Calculated properties

With r2SCAN, we obtain for a Sn-for-Ga substitution (SnGa) in intermetallic BaMgGa (P4/nmm, No. 129) (1 in 8) a D(E) averaged from about 0.4 eV below to about 0.4 eV above EF of 0.635 states/eV per atom.
Calculations on the neutral Se vacancy (VSe) (site 5 of 8) in ordered Mg₀.₅Zn₀.₅Se (Cm, No. 8) (32-atom cell, from the pure elements) with HSE06 (remark: doubtful: it includes the strain energy of another functional's geometry) yield an energy of formation of 3.86 eV.